## NiSbTe [P213], (001) surface, 9.4 Å film
PBEsol results
work function: 4.4 eV

## Mo2S2SeTe, As_S (site 2 of 2) in a sheet, doped with 25% arsenic
PBEsol results
remark: doubtful
work function: 4.9 eV

## ZrCoSi (zirconium cobalt silicide) [P21/m, No. 11], (010) surface plane, 5.7 Å thick film
SG4 results
work function: 4.1 eV

## V-W-Sn compound VWSn [I4/mmm, No. 139], (110) surface plane, 8.9 Å thick film
HISS results
remark: doubtful
work function: 4.8 eV